Computed values

crystal, space group, case, expt., method, remark, electron work function [eV]
ZrNb3, Cmmm, "(100) surface, 11.5 Å film", -, PBEsol, -, 3.6
NbMo2CN2 (11-20) surface, P3m1, 5.8 Å thick, -, r2SCAN, -, 4.3
C, -, "boron at a substitutional site in a sheet, 1 of 32 replaced", -, PBE+D3(BJ), -, 5.3
ZrSeTe, P3m1, "2D sheet, 3 layers thick", -, PBE+SOC, doubtful, 4.9
NiAl, -, "(110) slab, ca. 8 Å thick, outermost aluminum exchanged for iron", -, vdW-DF, -, 4.3
TaNb5P6 (010) surface, Imm2, 5.0 Å thick, -, PBE, -, 4.5
AlB2-type TaB2 (11-20) surface, P6/mmm, 6.2 Å thick, TaB2 (P6/mmm): work function 4.06 eV (extrapolated to 0 K from linear high-temperature dependence), PBEsol, -, 4.9
Hf2CO (10-10) surface, R-3m, 5.6 Å thick, -, PBEsol, -, 4.1
Mg2Zn (001) surface, C2/c, 7.5 Å thick, -, PBE, -, 3.9
B27-TiB (001) surface, -, 4.5 Å thick, -, LDA, -, 4.1
InAl6 (100) surface, C2/m, 9.4 Å thick, -, PBEsol, -, 4.1
MoPBr, P63mc, "sheet, 4 layers", -, LDA, doubtful, 3.8
Cu2Sb-type MnAlGe (100) surface, -, 3.8 Å thick, -, PBEsol, -, 4.5
epsilon-Fe (0001) surface, -, 9.6 Å thick, Fe (Im-3m): work function 4.4 eV (photoelectric), r2SCAN, doubtful, 5.2
LaAu2Si2 (100) surface, I4/mmm, 4.4 Å thick, -, PBE, -, 4.1
ZrTiN2 (10-10) surface, R-3m, 4.5 Å thick, -, PBE, -, 3.9
B1 ScN (110) surface, -, 7.9 Å thick, -, PBEsol, -, 3.2
PtNiAl3 (11-20) surface, P3m1, 8.3 Å thick, -, r²SCAN+rVV10, -, 4.8
beta-Nb2N (10-10) surface, -, 13.7 Å thick, -, r2SCAN, -, 3.9
TaB (110) surface, Fm-3m, 11.4 Å thick, TaB (Cmcm): work function 2.9 eV, PBE, -, 4.3
LaBi, -, "(001) slab, ca. 10 Å thick, outermost lanthanum exchanged for lutetium", -, PBE, -, 4.1
HfNbN2 (11-20) surface, P-6m2, 9.1 Å thick, -, PBEsol, -, 4.0
ZrPtSi2, Pmc21, "(010) surface, 20.8 Å film", -, PBE, -, 3.0
AuCuSn2 (10-10) surface, P-3m1, 7.5 Å thick, -, rev-vdW-DF2, -, 4.3